Calculated properties

Cu2HgSiS4 in Pmn21, holes by r2SCAN with spin–orbit coupling (remark: The undoped crystal's own electrons and holes change the coefficient by 10 μV/K or more up to 10¹⁸ per cm³ at 600 K and up to 10¹⁹ at 900 K, and the second set's often at heavier doping and lower temperature too. Those values, of which some even have their sign reversed, hang on the gap, and on giving electrons and holes the same relaxation time. r2SCAN usually makes a gap too narrow. HSE06 gives these bands a gap of 1.64 eV) -> highest power factor over relaxation time (300 K) 10 ×10¹⁰ W/(m K² s), highest power factor over relaxation time (600 K) 31 ×10¹⁰ W/(m K² s), highest power factor over relaxation time (900 K) 45 ×10¹⁰ W/(m K² s)
orthorhombic VC10N2H8F3 in #23 by r2SCAN+rVV10 and HSE06 -> highest polar longitudinal frequency 3179 cm-1
rhombohedral CaSnN2 in #166, for T = 300 K by r²SCAN -> frequency below which heat is carried (50%) 109 cm-1, frequency below which heat is carried (90%) 246 cm-1
trigonal SrPtIrO6 in #149, for T = 600 K by r²SCAN -> frequency below which heat is carried (50%) 67 cm-1, frequency below which heat is carried (90%) 179 cm-1